Computed values

r2SCAN predicts that the (10-10) surface of ZrS in P63/mmc (5.8 Å film) (remark: doubtful) has a DOS near E_F (about ±0.2 eV) of 0.347 states/eV per atom.
r2SCAN gives the (001) metallic silver surface (12.0 Å slab) a DOS near E_F (about ±0.2 eV) of 0.240 states/eV per atom.
PBEsol predicts that the (11-20) LiMoC2 surface in R-3m (4.6 Å slab) has a DOS near E_F (about ±0.2 eV) of 0.480 states/eV per atom.
PBEsol predicts that the (11-20) surface of Ag2CuIn in P3m1 (7.4 Å film) (remark: doubtful) has a DOS near E_F (about ±0.2 eV) of 0.363 states/eV per atom.
vdW-DF-cx gives the (100) WMo surface in C2/m (13.3 Å slab) a DOS near E_F (about ±0.2 eV) of 0.701 states/eV per atom.
r2SCAN gives the (001) surface of bcc Fe in Im-3m (17.0 Å film) a DOS near E_F (about ±0.2 eV) of 0.661 states/eV per atom, a spin polarization near the Fermi level of -60.87 % and a largest local spin magnetic moment μ_spin of 3.200 Bohr magnetons.
r2SCAN predicts that TaW in Cmmm has a DOS near E_F (about ±0.2 eV) of 0.724 states/eV per atom and a mean Fermi speed of 6.564 10⁵ m/s.
LDA gives the (110) gold surface (5.7 Å slab) a DOS near E_F (about ±0.2 eV) of 0.346 states/eV per atom.
optB86b-vdW predicts that the (100) TiMo surface in Cmmm (6.3 Å slab) has a DOS near E_F (about ±0.2 eV) of 1.544 states/eV per atom.
r2SCAN gives PdZnAl4 in R-3m a DOS near E_F (about ±0.2 eV) of 0.282 states/eV per atom.
PBEsol gives a (100) film of Ta3Ga2 (about 10 Å thick, with B for the outermost Ga) a DOS near E_F (about ±0.2 eV) of 0.690 states/eV per atom.
PBE predicts that the (111) dicesium hexachloroiridate surface in Fm-3m (17.5 Å slab) has a DOS near E_F (about ±0.2 eV) of 0.760 states/eV per atom, a spin polarization near the Fermi level of -86.26 % and a largest local spin magnetic moment μ_spin of 0.561 Bohr magnetons.
r2SCAN+rVV10 gives the (0001) surface of dhcp Pd in P63/mmc (11.3 Å film) a DOS near E_F (about ±0.2 eV) of 2.056 states/eV per atom.
PBE predicts that the (010) HfZrH4 surface in C2/m (5.3 Å slab) has a DOS near E_F (about ±0.2 eV) of 0.334 states/eV per atom.
PBEsol predicts that the (001) CrB-type nickel monoboride surface (7.4 Å slab) has a DOS near E_F (about ±0.2 eV) of 0.336 states/eV per atom.
PBE+D3 gives 2H-lanthanum(II) bromide a DOS near E_F (about ±0.2 eV) of 1.444 states/eV per atom.
PBEsol gives a (001) film of NiSi (about 8 Å thick, with Ge for the outermost Si) (remark: doubtful) a DOS near E_F (about ±0.2 eV) of 0.402 states/eV per atom.
PBEsol gives the (101) FeMn surface in P4/mmm (4.0 Å slab) (remark: doubtful) a DOS near E_F (about ±0.2 eV) of 1.183 states/eV per atom.
r2SCAN+rVV10 predicts that Co2Cu in P2/m has a DOS near E_F (about ±0.2 eV) of 0.659 states/eV per atom, a spin polarization near the Fermi level of -59.61 % and a largest local spin magnetic moment μ_spin of 1.954 Bohr magnetons.
PBEsol predicts that the (100) PtPdGeSi surface in Pmn2_1 (3.6 Å slab) has a DOS near E_F (about ±0.2 eV) of 0.614 states/eV per atom.
PBEsol gives NiFe in R-3m (remark: doubtful) a DOS near E_F (about ±0.2 eV) of 0.972 states/eV per atom and a spin polarization near the Fermi level of -41.68 %.
PBE predicts that a (001)-oriented film of titanium disilicide (thickness ~7 Å, Al replacing the outermost Si atoms) has a DOS near E_F (about ±0.2 eV) of 0.841 states/eV per atom.
WC predicts that Ga2CO in R3m has a DOS near E_F (about ±0.2 eV) of 0.126 states/eV per atom.
PW91 gives the (101) surface of LaRu2P2 in I4/mmm (11.4 Å film) a DOS near E_F (about ±0.2 eV) of 0.678 states/eV per atom.